hybrid DFT (HSE06) run on Ca2Cd3Se4S in I-4m2, #119 finished: formation enthalpy = -1.24 eV atom⁻¹
r²SCAN with independent particles and G0W0's gap, where absorption reaches 1 per μm run on Mg3ZnTe4 in P-43m finished: photon energy at α = 1 × 10⁴ cm⁻¹ = 3.50 eV